DFT results

4-layer-thick MoSe2 sheet with the atomic-plane sequence AbA BaB AcA CaC, site letters run upward through the stack, cations lowercase and anions uppercase / HSE06 on r2SCAN+rVV10 geometries (remark: not checked against measurements) / VBM at Γ relative to the vacuum level above: -5.471 eV / fraction of the VBM probability density in layer 1 from the bottom: 6 % / fraction of the VBM probability density in layer 2 from the bottom: 33 % / fraction of the VBM probability density in layer 3 from the bottom: 47 % / fraction of the VBM probability density in layer 4 from the bottom: 13 % / energy of the conduction band bottom at 0.56 of the Γ-to-K line with the top-side vacuum level set to zero: -3.937 eV
a 4-layer stack of WSe2 in AbA BcB CaC AcA stacking, sites lettered from the bottom, anions in capitals / DFT (LDA) (remark: not checked against measurements) / VB edge position relative to E_vac on the upper side: -5.112 eV / energy of the conduction band bottom with the top-side vacuum level set to zero: -4.113 eV
5-layer stack of WS2 in AbA CaC AcA BaB AbA stacking, site letters run upward through the stack, cations lowercase and anions uppercase / r2SCAN+rVV10 (remark: not checked against measurements) / VBM at Γ relative to the vacuum level above: -5.280 eV / fraction of the VBM probability density in layer 1 from the bottom: 10 % / fraction of the VBM probability density in layer 2 from the bottom: 34 % / fraction of the VBM probability density in layer 3 from the bottom: 36 % / fraction of the VBM probability density in layer 4 from the bottom: 17 % / fraction of the VBM probability density in layer 5 from the bottom: 3 %
MoSe2 (bottom)/H-WSTe (top) bilayer with AbA CaC stacking and Te-W-S planes in ascending order, stacking sequence read from the bottom up, capital letters denote anions, lattice-matched by strain / rev-vdW-DF2 with spin-orbit coupling (remark: not checked against measurements) / E_VBM − E_vac (top-side vacuum, k at 0.06 of Γ→K): -5.939 eV / fraction of the VBM probability density in layer 1 from the bottom: 3 % / fraction of the VBM probability density in layer 2 from the bottom: 97 % / conduction band edge at K with respect to the vacuum level above the slab: -5.329 eV / share of the CBM partial charge density in layer 1 from the bottom: 100 % / share of the CBM partial charge density in layer 2 from the bottom: 0.00 %
5-layer stack of BN in Ab Ca Ab Ba Ac stacking, site letters run upward through the stack, cations lowercase and anions uppercase / HSE06 on r2SCAN+rVV10 geometries (remark: not checked against measurements) / E_VBM − E_vac (top-side vacuum, k at 0.95 of Γ→K): -6.435 eV / fraction of the VBM probability density in layer 1 from the bottom: 16 % / fraction of the VBM probability density in layer 2 from the bottom: 75 % / fraction of the VBM probability density in layer 3 from the bottom: 8 % / fraction of the VBM probability density in layer 4 from the bottom: 1 % / fraction of the VBM probability density in layer 5 from the bottom: 0.00 %
a 4-layer stack of H-MoTe2 in AbA BcB CaC BcB stacking, sites lettered from the bottom, anions in capitals / optB86b-vdW (remark: not checked against measurements) / VB edge position relative to E_vac on the upper side: -4.939 eV / energy of the conduction band bottom with the top-side vacuum level set to zero: -4.084 eV
a stack of MoSe2, MoSe2 and WSe2 (bottom to top) in AbA BcB CaC stacking, sites lettered from the bottom, anions in capitals, strained to a common lattice / DFT (LDA) (remark: not checked against measurements) / VB edge position relative to E_vac on the upper side: -5.224 eV / energy of the conduction band bottom with the top-side vacuum level set to zero: -4.283 eV
5L MoS2 (AbA/CaC/AbA/CaC/AbA stacking), site letters run upward through the stack, cations lowercase and anions uppercase / optB86b-vdW (remark: not checked against measurements) / VB edge position relative to E_vac on the upper side: -5.524 eV / energy of the conduction band bottom with the top-side vacuum level set to zero: -4.545 eV
single layer of SnS-type SnS, strained by +4% along armchair and clamped along zigzag, atoms relaxed from a polar structure / PBEsol with spin-orbit coupling (remark: not checked against measurements) / valence band maximum relative to the vacuum above (at 0.79 of the way from Γ to X): -4.611 eV / energy of the conduction band bottom at 0.80 of the Γ-to-Y line with the top-side vacuum level set to zero: -3.411 eV
a stack of α-In2Se3 (fourfold side up), α-In2Se3 (fourfold side down) and α-In2Se3 (fourfold side down) (bottom to top) in AcBbA BcCaB CaAbC stacking, sites lettered from the bottom, anions in capitals / r2SCAN+rVV10 (remark: not checked against measurements; rough, as the gap is nearly or fully closed) / VBM with respect to the top-side vacuum level (at 0.30 of the way from Γ to M): -6.706 eV / fraction of the VBM probability density in layer 1 from the bottom: 0.00 % / fraction of the VBM probability density in layer 2 from the bottom: 0.00 % / fraction of the VBM probability density in layer 3 from the bottom: 100 % / conduction band minimum at Γ relative to the top vacuum level: -6.691 eV / share of the CBM partial charge density in layer 1 from the bottom: 41 %
antiparallel bilayer of GaSe in AbbA CbbC stacking, site letters run upward through the stack, cations lowercase and anions uppercase / rev-vdW-DF2 with spin-orbit coupling (remark: not checked against measurements) / E_VBM − E_vac (top-side vacuum, k at 0.14 of Γ→K): -5.633 eV / fraction of the VBM probability density in layer 1 from the bottom: 50 % / fraction of the VBM probability density in layer 2 from the bottom: 50 % / conduction band minimum at Γ relative to the top vacuum level: -4.296 eV / share of the CBM partial charge density in layer 1 from the bottom: 50 % / share of the CBM partial charge density in layer 2 from the bottom: 50 %
a 4-layer stack of InSe in AbbA CaaC AbbA BaaB stacking, sites lettered from the bottom, anions in capitals / optB86b-vdW (remark: not checked against measurements) / VB edge position relative to E_vac on the upper side: -5.612 eV / energy of the conduction band bottom with the top-side vacuum level set to zero: -4.931 eV
parallel-stacked PtSe2 (top)/GaSe (bottom) bilayer in the AbbA BcA configuration, stacking sequence read from the bottom up, capital letters denote anions, lattice-matched by strain / DFT (LDA) (remark: not checked against measurements) / VB edge position relative to E_vac on the upper side: -5.568 eV / energy of the conduction band bottom with the top-side vacuum level set to zero: -4.507 eV